First-principles data

| Compound | Space group | Functional | Remark | Formation energy [eV per atom] |
|---|---|---|---|---|
| In2GaP2As | I-4m2 | PBE | doubtful: it includes the strain energy of another functional's geometry | -0.27 |